r²SCAN+rVV10 predicts that interstitial B (B_i) in Cd3MgTe4 (No. 215) (remark: with the framework broken) has a binding energy for single-B insertion of -4.39 eV.
r2SCAN gives interstitial B (B_i) in Ga4Mg8Sr (No. 139) a binding energy for single-B insertion of -1.33 eV, a ΔV_rel(B_i) of 8.9 Å³ and a change in total magnetic moment of the cell on adding one B atom of 0.00 μ_B.
r2SCAN gives interstitial B (B_i) in Nb14S5 (No. 62) a binding energy for single-B insertion of 0.45 eV, a ΔV_rel(B_i) of 8.3 Å³ and a change in total magnetic moment of the cell on adding one B atom of 0.00 μ_B.
r2SCAN gives interstitial B (B_i) in RuNiS4 (No. 14) (remark: with the framework broken) a binding energy for single-B insertion of -2.41 eV.
r2SCAN gives interstitial B in MnCo7 (Fm-3m) a binding energy for single-B insertion of -0.59 eV, a ΔV_rel(B_i) of 6.9 Å³ and a change in total magnetic moment of the cell on adding one B atom of -1.42 μ_B.
r2SCAN predicts that interstitial B (B_i) in HfY4N5 (No. 87) has a binding energy for single-B insertion of -2.51 eV, a ΔV_rel(B_i) of 17.4 Å³ and a change in total magnetic moment of the cell on adding one B atom of 0.00 μ_B.
r2SCAN predicts that interstitial B (B_i) in NbGe (No. 198) has a binding energy for single-B insertion of -0.52 eV, a ΔV_rel(B_i) of 3.1 Å³ and a change in total magnetic moment of the cell on adding one B atom of 0.00 μ_B.
r2SCAN predicts that interstitial B (B_i) in Ni7CoSi8 (No. 2) (remark: sensitive to the k-mesh) has a binding energy for single-B insertion of -1.73 eV.
r2SCAN predicts that interstitial B (B_i) in Ir2Y2Si (No. 15) (remark: with the framework broken) has a binding energy for single-B insertion of -0.63 eV.
r²SCAN+rVV10 predicts that interstitial B (B_i) in In3BiTe2 (No. 139) has a binding energy for single-B insertion of -2.56 eV, a ΔV_rel(B_i) of 19.3 Å³ and a change in total magnetic moment of the cell on adding one B atom of 0.00 μ_B.
r2SCAN predicts that interstitial B (B_i) in Nb5Si3 (No. 193) has a binding energy for single-B insertion of 2.80 eV, a ΔV_rel(B_i) of 2.4 Å³ and a change in total magnetic moment of the cell on adding one B atom of 0.00 μ_B.
r2SCAN gives interstitial B (B_i) in Rh5W (No. 65) a binding energy for single-B insertion of 0.31 eV, a ΔV_rel(B_i) of 8.7 Å³ and a change in total magnetic moment of the cell on adding one B atom of 0.00 μ_B.
r2SCAN gives interstitial B in MgSi23 (Pm-3n) (remark: with one Si atom pushed out of its site, with the framework broken) a binding energy for single-B insertion of -2.01 eV.
r2SCAN gives interstitial B in Ti5VC5 (C2/m) a binding energy for single-B insertion of 0.77 eV, a ΔV_rel(B_i) of 3.6 Å³ and a change in total magnetic moment of the cell on adding one B atom of 0.00 μ_B.
r2SCAN predicts that interstitial B in Ba2Hf3O8 (C2/m) has a binding energy for single-B insertion of -3.07 eV, a ΔV_rel(B_i) of 11.0 Å³ and a change in total magnetic moment of the cell on adding one B atom of 1 μ_B.
r2SCAN predicts that interstitial B in Y2(CN2)3 (C2/m) has a binding energy for single-B insertion of -3.11 eV, a ΔV_rel(B_i) of 2.6 Å³ and a change in total magnetic moment of the cell on adding one B atom of 1 μ_B.
MS2 predicts that interstitial B (B_i) in MoW (No. 227) (remark: sensitive to the k-mesh) has a binding energy for single-B insertion of -2.20 eV.
r2SCAN gives interstitial B (B_i) in V2Zr2C3 (No. 12) a binding energy for single-B insertion of -0.24 eV, a ΔV_rel(B_i) of 4.1 Å³ and a change in total magnetic moment of the cell on adding one B atom of 0.00 μ_B.